C49 TiSi2(130) surface (Cmcm) by r2SCAN meta-GGA -> electron work function 4.35 eV [experiment: TiSi2 (Fddd): work function 4 eV (approximate mid-value of reported values)]
rhombohedral MoB2 (R-3m) by DFT (PBEsol) -> elastic shear modulus 203 GPa, Young's modulus 502 GPa [experiment: MoB2 (phase not stated): Young's modulus 569 GPa]
MgCo2O4 (Fd-3m) by r2SCAN meta-GGA -> V/N 9.4 A^3/atom
cubic MgZr3C (Pm-3m) by r2SCAN meta-GGA -> elastic shear modulus 89 GPa, Young's modulus 216 GPa